First-principles data

* Mg2K3H7 (space group I4/mmm): r²SCAN H2 removal energy averaged over the entire H2 content 1.22 eV per molecule, total releasable H2 content by weight 4.08 %
* Mg3Rb2H8 (space group C2/m): r²SCAN H2 removal energy averaged over the entire H2 content 1.04 eV per molecule, total releasable H2 content by weight 3.20 %